[optB88-vdW//rev-vdW-DF2] the reaction N2H4* → 2 NH2* on Ir(211) precovered with 12.8 F per nm², 1.09 nm² cell (remark: the same calculation in rev-vdW-DF2 missed its lab check on clean surfaces' barriers; the layer rearranges into a higher form than its reference, and a lower one may exist): activation barrier relative to the adsorbed reactant = 1.44 eV, transition-state energy relative to the separately adsorbed products = 1.43 eV, ΔETS relative to the clean surface (gas-phase reference for both) = -0.28 eV
[rev-vdW-DF2] bond cleavage in H₂O* to yield OH* and H* on Rh(111) with an acetylacetonate adlayer of 1.9 ligands nm⁻², 1.57 nm² cell, acac: acetylacetonate (remark: this method missed its lab check on clean surfaces' barriers): activation barrier relative to the adsorbed reactant = 1.01 eV, transition-state energy relative to the separately adsorbed products = 0.79 eV
[r2SCAN+rVV10//rev-vdW-DF2] the reaction Mo(PhEt)2* → Mo(PhEt)* + PhEt* on Mo(321), PhEt: ethylbenzene (remark: the same calculation in rev-vdW-DF2 missed its lab check; an adsorbate's ring lies on the surface, and has nearly left its metal; the barrier may be too low, as DFT didn't follow the whole path): activation barrier relative to the adsorbed reactant = 0.38 eV
[optB88-vdW//rev-vdW-DF2] the reaction CF* → C* + F* on Ru(0001) precovered with 5.9 I per nm², 1.02 nm² cell (remark: the same calculation in rev-vdW-DF2 missed its lab check on clean surfaces' barriers): activation barrier relative to the adsorbed reactant = 1.08 eV, transition-state energy relative to the separately adsorbed products = 1.28 eV, ΔETS relative to the clean surface (gas-phase reference for both) = 0.55 eV